Computed values

| Formula | System | Method | Highest long-lived on-site d-electron moment in the paramagnetic (PM) phase [Bohr magnetons] | max. instantaneous d moment [Bohr magnetons] |
|---|---|---|---|---|
| melilite-type K<sub>2</sub>CoV<sub>2</sub>O<sub>7</sub> | N<sub>O</sub> defect (next to 2 V), substitution level 1/14 | PBEsol+DMFT | 3.734 | 3.772 |